Calculated properties

Q: What does PBEsol give for VNi4Si10 (R-3m)?
A: The E_form is -0.4 eV atom⁻¹.